Computed values

Task: estimate the PET-OMAD-S (machine-learned potential) result for AgGeSiP3 (#8).
Answer: E_f -0.07 eV/atom

Q: What does vdW-DF give for cupric oxide (#131)?
A: The N(E) within ~0.2 eV of EF is 0.567 states/eV per atom and the ⟨vF⟩ is 2.871 10⁵ m/s.

Q: What does HSE06 give for HfTaNbC3 (#107)?
A: The E_f is -0.84 eV/atom.

Task: estimate the PBEsol result for B2 CoFe (Pm-3m) (remark: without LO-TO splitting).
Answer: highest Γ-point phonon frequency 248 cm-1